| crystal | symmetry | functional | conduction-band effective mass [m_e] |
|---|---|---|---|
| LuTaO4 | Cmc21 | GGA-PBEsol | 1.70 |